C4H10Cl4HfSe2 (space group P2_1, monoclinic); r2SCAN+rVV10; enthalpy of formation: -0.62 eV/atom
Ho5S7 (space group C2/m, monoclinic); r2SCAN; enthalpy of formation: -2.40 eV/atom
SnRuCoMn (space group F-43m, cubic); r2SCAN; enthalpy of formation: -0.14 eV/atom
BaWO4 (space group I41/amd); r2SCAN; enthalpy of formation: -2.83 eV/atom [lab value: BaWO4 (I41/a): formation enthalpy -407 kcal/mol (298 K)]
La3CS2 (space group Fddd, orthorhombic); r2SCAN; enthalpy of formation: -1.73 eV/atom
V16Ag7O40 (space group Cm, monoclinic); r2SCAN+U; enthalpy of formation: -2.05 eV/atom
Al3Tl2NaF12 (space group R-3m, rhombohedral); r2SCAN; enthalpy of formation: -3.39 eV/atom
Cu3Si (space group Pmmm, orthorhombic); r2SCAN; enthalpy of formation: 0.02 eV/atom [lab value: Cu3Si (phase not stated): formation enthalpy -13.6 kJ/mol]
MnMgTl2O6 (space group R3, rhombohedral); r2SCAN; enthalpy of formation: -1.59 eV/atom
AlCu2GeS4 (space group I-42m, tetragonal); r2SCAN; enthalpy of formation: -0.58 eV/atom
Rb2PuBr2Cl4 (space group C2/m); r2SCAN+rVV10; enthalpy of formation: -2.14 eV/atom
Zr2Hf3YN6 (space group C2/m, monoclinic); r2SCAN; enthalpy of formation: -1.93 eV/atom
NdP5O14 (space group Pmna); r2SCAN; enthalpy of formation: -2.53 eV/atom
Y5PtZn4 (space group P4/mmm); r2SCAN; enthalpy of formation: -0.57 eV/atom
RhCaO3 (space group P6_322, hexagonal); r2SCAN; enthalpy of formation: -1.86 eV/atom
AgHfSc4 (space group P4/mmm, tetragonal); r2SCAN; enthalpy of formation: -0.02 eV/atom
CoMn3Ti4 (space group Pmmm, orthorhombic); r2SCAN; enthalpy of formation: -0.19 eV/atom
PbRaSi2O6 (space group Cmcm, orthorhombic); r2SCAN; enthalpy of formation: -2.80 eV/atom
Ca4PS2Cl (space group I4/mmm); r2SCAN; enthalpy of formation: -2.19 eV/atom
Sr6Sb3P (space group P21/c); r2SCAN+rVV10; enthalpy of formation: -1.21 eV/atom
Pt7Sr2BaB2 (space group R-3m, rhombohedral); r2SCAN; enthalpy of formation: -0.79 eV/atom
PdCs2Br2F4 (space group I4/mmm, tetragonal); r2SCAN+rVV10; enthalpy of formation: -1.96 eV/atom
Ga2CoTeO6 (space group C2/c, monoclinic); r2SCAN+U; enthalpy of formation: -1.67 eV/atom
HfK2Te3O12 (space group R-3m, rhombohedral); r2SCAN; enthalpy of formation: -1.76 eV/atom